Calculated properties

Formula  Symmetry  Case  Theory  Distance between the Ta-Al neighbours that the load stretches most (at 0% shear strain) [Å]  Distance between the Ta-Al neighbours that the load stretches most (at 1.4% shear strain) [Å]  Distance between the Ta-Al neighbours that the load stretches most (at 3.5% shear strain) [Å]  Distance between the Ta-Al neighbours that the load stretches most (at 7% shear strain) [Å]  Distance between the Ta-Al neighbours that the load stretches most (at 10.5% shear strain) [Å]  Distance between the Ta-Al neighbours that the load stretches most (at 14% shear strain) [Å]
TaAl3  I4/mmm  D022 structure, in shear on (110) along [1-10], other stresses relaxed  r²SCAN  2.861  2.871  2.886  2.914  2.946  2.978